## bare m-WO3(001) surface, ordered monolayer of the phosphonic acid C10H6F17O3P (R-PO(OH)2 → RPO3H* + H*, R = 1H,1H,2H,2H-perfluorodecyl, H* on a surface anion), 1.84 molecules/nm², 1 per cell
rev-vdW-DF2 results
remark: protons moved, so the layer isn't quite the equation's product
number of gauche defects in the chains: 0 per cell
average number of bonds to the surface: 1 per molecule
O(molecule)–W(surface) bond length: 2.14 Å

## bare m-HfO2(001) surface, ordered monolayer of the phosphonic acid C10H6F17O3P (R-PO(OH)2 → RPO3H* + H*, R = 1H,1H,2H,2H-perfluorodecyl, H* on a surface anion), 3.79 molecules/nm², 1 per cell
rev-vdW-DF2 results
remark: includes a rearrangement of the surface
number of gauche defects in the chains: 0 per cell
average number of bonds to the surface: 3 per molecule
mean O_ads–Hf_surf bond length: 2.30 Å

## clean anatase TiO2(101) surface, ordered monolayer of the phosphonic acid C8H19O3P (R-PO(OH)2 → RPO3H* + H*, R = octyl, H* on a surface anion), 3.45 molecules/nm², 2 per cell
rev-vdW-DF2 results
number of gauche defects in the chains: 0 per cell
average number of bonds to the surface: 1.5 per molecule
mean O_ads–Ti_surf bond length: 2.00 Å

## bare Cu(100) surface, ordered monolayer of the alkyne C6H10 (R-C≡CH → RCC* + ½ H2, R = butyl), 5.26 molecules/nm², 2 per cell
rev-vdW-DF2 results
number of gauche defects in the chains: 0 per cell
average number of bonds to the surface: 6 per molecule
mean C_ads–Cu_surf bond length: 2.13 Å